At the PBEsol ΔSCF on r2SCAN+rVV10 geometries level, a Ti atom (in C6H18N3Ti; bonded to 3 N, and to 2 Ni of the surface) of the adsorbed product of the step Ti(NMe2)4 → Ti(NMe2)3* + NMe2* on pristine nickel (111) substrate (coverage 1.20 per nm²) (remark: its lab check passed, but had no case like this; its calibration, in a metal, may not carry over; the product may have lower forms; less sure for a transition metal in a compound) shows an E$_{B}$(Ti 2p3/2) (E$_{F}$ = 0, calibrated to one experimental line) of 454.85 eV. At the HSE06 ΔSCF on r2SCAN+rVV10 geometries level, a surface Ti atom (bonded to 5 O, and to O of the adsorbate; 1.6 Å below the adsorbate-free surface's top heavy atom) beside the adsorbed product of the step O-Ti(NMe2)3* + O3 → O-Ti(NMe2)2(NMeCH2-OOOH)* (earlier: Ti(NMe2)4 binds at O-H and loses NMe2 as HNMe2) on TiO$_{2}$(001) (anatase, hydroxylated, terminal OH at 4.7 nm⁻²) (coverage 0.78 per nm²) (remark: its lab check passed, but had no case like this; the real surface's full reconstruction is left out; its calibration, in a metal, may not carry over; the product may have lower forms; less sure, as electrons probably drifted into a level that the hole pulls down; less sure for a transition metal in a compound) shows a Ti 2p3/2 binding energy (referenced to the vacuum level of the adsorbate-free surface, calibrated to one measured line) of 463.76 eV. At the PBEsol ΔSCF on r2SCAN+rVV10 geometries level, a Ti atom (in Br3Ti; bonded to 3 Br, and to 3 Ni and Si of the surface) of reacted TiBr4 (split into Br3Ti (on Ni and Si) and Br (on Si)) on clean NiSi(010) slab (Miller indices referred to the Pnma cell with b shortest) (coverage 0.89 per nm²) (remark: its lab check passed, but had no case like this; the thin slab distorts; the surface is metastable, as it has a lower form; its calibration, in a metal, may not carry over; other products may be lower; less sure for a transition metal in a compound) shows an E$_{B}$(Ti 2p3/2) (E$_{F}$ = 0, calibrated to one experimental line) of 454.76 eV. According to PBEsol ΔSCF on r2SCAN geometries, a Ti atom (bonded to 4 N at 1.98 to 2.17 Å and 2 O at 2.15 to 2.22 Å; 3.2 Å from the defect's centre; in the electrode's outer plane) at Al on N's site (2.1 Å into the amorphous Al2O3 from the electrode's outer plane) in a stack of TiN(001)–amorphous Al$_{2}$O$_{3}$–TiN(001) junction with O added at an areal density of 5.2 nm⁻² (remark: atoms' shifts narrowly missed their lab check; one small model of the interface; the stack has a lower, rebuilt form; includes a wider rearrangement of the stack; atoms move off their sites) has a Ti 2p3/2 core-electron binding energy (CEBE) from the Fermi level, with one-line calibration to experiment of 455.81 eV, a Ti 2p BE shift vs. the mean BE inside the defect-free electrode of 0.33 eV, a ΔE$_{init}$(Ti 2p) relative to the mean binding energy inside the electrode of the defect-free cell of 0.34 eV and a final-state contribution to the Ti 2p core-level shift relative to the mean line inside the electrode without the defect of -0.01 eV.